Simulation summary

* PtCuAl (#156): MACE-MPA-0 (machine-learned potential) K0 148 GPa
* CdSnSSe (#160): SevenNet-l3i5 (machine-learned potential) K0 52 GPa
* La₃C₂I (#164): PET-OMAD-S (machine-learned potential) K0 72 GPa
* Ta₂HfTiO₈ (#71): MACE-MPA-0 (machine-learned potential) K0 202 GPa
* zinc-blende SiGe (F-43m): WC K0 82 GPa
* Ti₃TaCo₈ (#160): EAM (force field) K0 169 GPa
* w-AlN, at the lattice parameters of GaN: DFT-PBEsol K0 144 GPa; vs experimental value: unstrained AlN (wurtzite, P63mc): bulk modulus 210.1 GPa (Brillouin scattering)
* Sc₂Se₂Te (#160): DFT (LDA) K0 36 GPa
* Sc₅AlN₆ (#187): DFT-PBEsol K0 174 GPa
* PbGe (#216), at the lattice parameters of PbSn: PET-OMat-S (machine-learned potential) K0 14 GPa
* tetragonal PdO (#131): DFT-r2SCAN K0 181 GPa
* Fe₃PtNi₄ (#166): MACE-MPA-0 (machine-learned potential) K0 191 GPa
* K₈GaNbO₈ (#12): SevenNet-l3i5 (machine-learned potential) K0 23 GPa
* Li₄AgI₅ (#139): PET-MAD-S 1.6 (machine-learned potential) K0 25 GPa
* InY₂AlN₄ (#156): DFT-PBEsol K0 129 GPa
* beta-Zr (#229): DFT (LDA) K0 101 GPa; vs experimental value: Zr (P63/mmc): bulk modulus 94.9 GPa (298 K)